Calculated properties

wurtzite GaN [P63mc], vacancy of Ga next to a vacancy of N, charge +1, spin 1/2, about C1 symmetry, nucleus: Ga with 4 N at 1.92 to 1.95 Å, 1.92 Å from the atom with the most spin; DD-PBE0 on HSE06 geometries; ⁶⁹Ga quadrupole coupling constant -12.1 MHz; net spin within the atom's Voronoi cell -0.003 electrons
β-Ga<sub>2</sub>O<sub>3</sub> [C2/m, monoclinic], N–N defect pair (N<sub>O</sub>–N<sub>O</sub>), charge +1, spin 1/2, on the O site with 3 Ga at a mean 1.87 Å and the O site with 3 Ga at a mean 1.87 Å, about C2h symmetry, nucleus: Ga with 3 O at 1.82 to 1.87 Å and 1 N at 1.97 Å, 1.97 Å from the atom with the most spin, mean of 4 alike; PBEsol on HSE06 geometries (remark: this charge is never the stable one); ⁶⁹Ga quadrupole coupling constant 25.0 MHz; net spin within the atom's Voronoi cell 0.011 electrons
GaInO<sub>4</sub>Zn [P2/m, monoclinic], In monovacancy, Ga and Zn ordered in rows, charge -1, spin 1, on the In site with 6 O at a mean 2.19 Å, about C2h symmetry, nucleus: Ga with 5 O at 1.87 to 2.17 Å, 4.8 Å from the atom with the most spin, mean of 4 alike; r2SCAN on HSE06 geometries (remark: this charge is never the stable one); ⁶⁹Ga quadrupole coupling constant 8.10 MHz; net spin within the atom's Voronoi cell 0.000 electrons